Simulation summary

| Compound | Symmetry | System | Method | Result |
|---|---|---|---|---|
| TaWMoRh | P4mm, no. 99 | - | PET-OMat-S (machine-learned potential) | Voigt–Reuss–Hill shear modulus 67.19 GPa; polycrystalline Young's modulus (Hill) 184.4 GPa; single-crystal elastic constant C11 313.5 GPa; single-crystal elastic constant C12 221.3 GPa; single-crystal elastic constant C13 204.0 GPa; single-crystal elastic constant C33 283.8 GPa |
| SrAu3Zn2 | P6/mmm, no. 191 | - | rMS-RPBEl | electronic DOS in a window of about ±0.2 eV centered on the Fermi energy 0.374 states/eV per atom |
| Al6P3AsSb2 | P3m1 | -0.5% uniaxial strain along [0001] | GGA-PBEsol | V/N 23.5 A^3/atom |
| Cs2KIrH6 | Fm-3m, no. 225 | - | HSE06 hybrid DFT | enthalpy of formation -0.41 eV/atom |
| Sr3SbBr3 | Pm-3m, no. 221 | - | PET-OMAD-S+D3(BJ) (machine-learned potential) | bulk modulus K 31 GPa |
| ordered In0.8Ga0.2P0.2As0.8 | R3m, no. 160 | - | GGA-PBEsol | V/N 26.5 A^3/atom |
| zinc tin trioxide | Pnma, no. 62 | - | r2SCAN meta-GGA | mean electronic dielectric constant ε∞ 4.474; mean long-wavelength refractive index 2.115 |
| La2SnSe | P4/mmm | - | GGA-PBEsol | θD from elastic constants 234.1 K |